Calculated properties

Calculations on ScSbSe₂Te (R3m, rhombohedral) ([11̄00] axis strained by +2.25%, remaining dimensions unchanged) with MACE-MPA-0+D3(BJ) (machine-learned potential) yield an energy relative to the unstrained cell of 2.896 meV/atom and a uniaxial stress, positive in tension of 1.528 GPa.